Calculated properties

TiFePtGa [F-43m, #216] by r2SCAN meta-GGA => magnitude of ms(Fe) with SOC 2.20 Bohr magnetons
CaRuIrGe2 [I-4m2, #119] by r2SCAN meta-GGA => minimum Ir–Ge interatomic distance 2.43 Å, minimum Ru–Ge interatomic distance 2.43 Å, minimum Ca–Ge interatomic distance 3.26 Å
Nb14WMn [P4/mmm, #123] by r2SCAN meta-GGA => average partial charge on niobium by Bader partitioning 0.10 e, average partial charge on tungsten by Bader partitioning -0.98 e, average partial charge on manganese by Bader partitioning -0.39 e
Mg2TiIr5B2 [P4/mbm, #127] by r2SCAN meta-GGA => avg. Bader vol. (Mg) 5.1 Å³, avg. Bader vol. (Ti) 8.4 Å³, avg. Bader vol. (Ir) 20.0 Å³, avg. Bader vol. (B) 6.5 Å³
K3Tl2O4 [C2/c, #15] by r2SCAN meta-GGA => avg. Bader vol. (K) 20.7 Å³, avg. Bader vol. (Tl) 24.5 Å³, avg. Bader vol. (O) 18.3 Å³
Cs2TcBr5F [I4mm, #107] by r²SCAN+rVV10 => number of 5p electrons per cesium atom in filled states 6.0, VBM-referenced center of mass of the occupied Cs 5p partial DOS -6.60 eV, number of 4d electrons per technetium atom in filled states 5.1, VBM-referenced center of mass of the occupied Tc 4d partial DOS -2.60 eV, number of 4p electrons per bromine atom in filled states 5.4, VBM-referenced center of mass of the occupied Br 4p partial DOS -1.56 eV
Fe2Co [P21/m, #11] by r2SCAN meta-GGA => avg. Bader vol. (Fe) 11.4 Å³, avg. Bader vol. (Co) 11.6 Å³
Zr5Nb [Cmmm] by r2SCAN meta-GGA => formation energy from the elements 0.1 eV/atom